Computed values

1. Ca3Ag (space group Pm-3m): r2SCAN cell volume per atom 32 Å³/atom
2. LiCrAsBr (space group P3m1), neutral As vacancy defect, 36-atom cell, from the pure elements: PBE E_form 2.0 eV
3. (10-11)-oriented TiO2 surface (space group P3_221), 7.8 Å film: PBEsol valence band maximum below the vacuum level 7.9 eV; vs experimental value: TiO2 (phase not stated): ionisation energy 7.3 eV
4. PtPdSi (space group I-4m2), Al at the Si position, 1 in 8: PBEsol unit-cell parameter a 4.013 Å, cell parameter along the c axis 5.670 Å, average nearest-neighbor distance at the 8-coordinate dopant site 2.496 Å, atomic volume change ΔΩ/Ω0 0.380 %
5. SrMgScCd, (110) surface slab, about 8 Å thick, with La for the outermost Sr: LDA average DOS within approximately ±0.2 eV of the Fermi level 1.241 states/eV per atom
6. NaBiCl4 (space group C2/m): PET-OMAD-S+D3(BJ) (machine-learned potential) (remark: without LO-TO splitting) highest Γ-point phonon frequency 248 cm⁻¹
7. Ga5AlP6 (space group P1): PBEsol cell volume per atom 20 Å³/atom
8. (100)-oriented ScVSi2 surface (space group Pmn2_1), 7.2 Å film: LDA (remark: doubtful: it includes the strain energy of another functional's geometry) surface energy σ 2.1 J m-2
9. Bi2SeSI2 (space group Pmc2_1): AM05 (remark: doubtful: it relaxed to a cell whose proportions differ from the given one's by over 8%) formation energy per atom -0.4 eV per atom
10. Si3GeN4O2 (space group P1): PBE energy of mixing ΔE_mix (reference states: Ge2N2O and Si2N2O, both in space group Cmc21) 2.705 meV per atom
11. (010)-oriented WSiGe surface (space group Pmmn), 12.0 Å film: PBEsol calculated band gap Eg 0.0 eV
12. tetragonal BaTiO3 (space group P4mm), neutral interstitial H atom, 40-atom cell: PBEsol largest displacement magnitude among host-lattice atoms 0.164 Å